{"compound": "amorphous indium gallium zinc oxide with an atomic ratio of In:Ga:Zn = 1:3:2", "system": "Zn atom (bonded to 3 O; 3.14 Å from the defect) at an O vacancy holding one H (charge -1; as H on metal; the missing O was bonded to 2 In, 1 Ga and 1 Zn; nearest metals Ga at 2.1 Å, In at 2.2 Å, Zn at 2.2 Å, In at 2.4 Å and Zn at 3.2 Å)", "method": "HSE06 on r²SCAN geometries", "remark": "such values missed their lab check; a learned potential made the glass; it may ionize in a larger cell; metals trap two of the electrons, and in HSE06 such forms are almost never as stable as charge +1; the sign means little, as η is near 1", "quadrupole coupling C_Q of ⁶⁷Zn [MHz]": -48.7}